Formula, Symmetry, Theory, Result
Rb2Zn2F7, "Cmmm, no. 65", r2SCAN, volume 16.2 Å³/atom
MnGaAl, "P42/mmc, no. 131", r2SCAN, log moment slope with log volume 1.46; hydrostatic bulk modulus 89.9 GPa
Pd8Al2Sn, "C2/m, no. 12", r2SCAN, states at Fermi level with spin-orbit coupling 0.39 per eV per atom
CuZnAl4, "I41/amd, no. 141", r2SCAN, resistivity times mean free path along worst axis 13.6 ×10⁻¹⁶ Ω m²
CuPdSnS4, "Imma, no. 74", r2SCAN, mean Bader charge (Cu) 0.60 e; mean Bader charge (Pd) 0.54 e; mean Bader charge (Sn) 1.67 e; mean Bader charge (S) -0.70 e
CsRb(SH)2, Pm, r2SCAN + spin-orbit coupling, valence spin splitting 0.00 meV; valence spin splitting coefficient α 0.09 eV Å; conduction spin splitting 0.00 meV
Ta3Nb2Ir, "Cmmm, no. 65", r2SCAN, interband ε2 (3 eV) 18; interband ε2 (5 eV) 17
Sr2Mg4Au3In, "P-4m2, no. 115", r2SCAN, states at Fermi level with spin-orbit coupling 0.50 per eV per atom